r2SCAN run on CrCaH5 (Pnma, no. 62) finished: m_e* along a = 0.89 mₑ, electron effective mass along c = 33 mₑ
r2SCAN+rVV10 run on C14H18N2OS (P-1, no. 2) finished: electron effective mass along an axis tilted 12 degrees from [1−10] = 3.2 mₑ, electron effective mass in a direction tilted 15 degrees from the c axis = 7.2 mₑ, electron effective mass along an axis tilted 16 degrees from [110] = 15 mₑ
r2SCAN run on silver gallium oxide (I-42d, no. 122) finished: conduction-band effective mass parallel to the ab plane = 0.23 mₑ, electron effective mass along c = 0.21 mₑ
r2SCAN+rVV10 run on C8H8N2O2S4Zn (P-1) finished: effective mass of electrons (20° from the normal to the a–c plane) = 3.7 mₑ, electron effective mass along an axis tilted 25 degrees from [101] = 12 mₑ, electron effective mass along an axis tilted 11 degrees from [1−1−1] = 14 mₑ